PBEsol gives Si replacing Al (Si_{Al}) in Al2 Ta3 W3 (space group R32) (12.5% Si substitution) (remark: doubtful) a DOS within ~0.4 eV of E_F of 0.662 states/eV per atom. LDA gives Be12 Ti1 (space group C2/m) a DOS within ~0.4 eV of E_F of 0.214 states/eV per atom. LAK gives Ag1 Au1 Pt1 (space group C2/c) a DOS within ~0.4 eV of E_F of 0.387 states/eV per atom. PBE gives Pb replacing Zr (Pb_{Zr}) in ordered Zr0.5Ti0.5N (space group R-3m) (14.3% Pb substitution) a DOS within ~0.4 eV of E_F of 0.366 states/eV per atom. PBE predicts that PdSe2 (space group Pa-3) has a DOS within ~0.4 eV of E_F of 0.584 states/eV per atom. r²SCAN gives ordered In0.75Ga0.25Sb (space group R3m) a DOS within ~0.4 eV of E_F of 0.057 states/eV per atom. PBEsol gives ordered HfTa0.5Nb0.5C2 (space group P2/m) a DOS within ~0.4 eV of E_F of 0.283 states/eV per atom. LDA gives Pt replacing Co (Pt_{Co}) (6-fold site) in Co7 Si6 Zr4 (space group Im-3m) (1 of 14 replaced) (remark: doubtful) a DOS within ~0.4 eV of E_F of 0.439 states/eV per atom. PW91 gives a neutral Au-on-Pt antisite defect (Au_{Pt}) (11-fold site) in Al1 Au1 P2 Pt10 (space group Pmmm) (28-atom simulation cell) (remark: doubtful) a DOS within ~0.4 eV of E_F of 0.393 states/eV per atom. rev-vdW-DF2 predicts that Si replacing C (Si_{C}) in C3 Sn5 (space group P-43m) (16.7% Si substitution) has a DOS within ~0.4 eV of E_F of 0.264 states/eV per atom. WC gives Ga2 N1 P1 (space group P3m1) a DOS within ~0.4 eV of E_F of 0.076 states/eV per atom. PBE gives N replacing C (N_{C}) (next to 3 Mo and 1 Si) in C2 Mo1 Si1 (space group P63mc) (1 of 16 replaced) (remark: doubtful: the average over energy may be far from the value at the Fermi level itself, and can even change the other way) a DOS within ~0.4 eV of E_F of 0.515 states/eV per atom. PBE gives Ta replacing W (Ta_{W}) (site 3 of 3) in ordered WGe0.4Si1.6 (space group C2/m) (20% Ta substitution) a DOS within ~0.4 eV of E_F of 0.226 states/eV per atom. PBE gives Se replacing B (Se_{B}) in CrB-type niobium monoboride (1 of 14 replaced) a DOS within ~0.4 eV of E_F of 0.314 states/eV per atom. PBE+D3(BJ) gives As1 Cd1 Te3 (space group C2/m) a DOS within ~0.4 eV of E_F of 0.280 states/eV per atom. PBE gives an atomically thin sheet of Se1 Te1 Zr1 a DOS within ~0.4 eV of E_F of 0.248 states/eV per atom. LDA predicts that a neutral As vacancy in SrMn2As2 (space group P-3m1) (under -1.6% of biaxial strain in the (0001) plane (on the ordered crystal's own axes), 30-atom cell) (remark: doubtful) has a DOS within ~0.4 eV of E_F of 0.522 states/eV per atom. RPBE gives As replacing Si (As_{Si}) in Co2 Hf1 Si2 (space group I4/mmm) (1 of 10 replaced) a DOS within ~0.4 eV of E_F of 0.553 states/eV per atom. LDA predicts that Si2GeSn (space group P3m1) has a DOS within ~0.4 eV of E_F of 0.073 states/eV per atom. LDA predicts that O replacing N (O_{N}) in Al1 N1 Zr2 (space group P63/mmc) (1 of 8 replaced) has a DOS within ~0.4 eV of E_F of 0.393 states/eV per atom. PBE gives the neutral H interstitial (H_{i}) in C5 Ti8 (space group R-3m) (26-atom simulation cell) a DOS within ~0.4 eV of E_F of 0.480 states/eV per atom. PBEsol predicts that Mn substituting for Mg in MgNi2Ga (space group Fm-3m) (1 in 8) has a DOS within ~0.4 eV of E_F of 0.581 states/eV per atom, a DOS spin polarization near E_F of -5.68 %, a total magnetic moment per cell of 4.298 Bohr magnetons and a maximum local spin moment of 3.234 Bohr magnetons. r²SCAN predicts that S replacing N (S_{N}) (site 3 of 8) in N8 Nb1 Ti4 Zr3 (space group Pm) (12.5% S substitution) has a DOS within ~0.4 eV of E_F of 0.341 states/eV per atom. r²SCAN gives a neutral O interstitial in Si2CGe (space group R3m) (28-atom cell) a DOS within ~0.4 eV of E_F of 0.091 states/eV per atom.